At the DFT (r2SCAN) level, BaCoBi2 (Cmcm) (magnetic ordering: ferromagnetic) shows a magnetic moment of 0.3 μB/atom.

According to DFT (r2SCAN), ordered CrTa0.5Nb0.5C2 (P2/m) has a volume of 10 Å³/atom.

At the MACE-MPA-0 (machine-learned potential) level, ScTaNi4Ga2 (P-6m2) (remark: without LO-TO splitting) shows a highest zone-center phonon of 249 cm-1.

According to r²SCANh, AsCl5 (arsenic pentachloride) (C2/m) (at p = 2 GPa) has a theoretical band gap of 2.3 eV.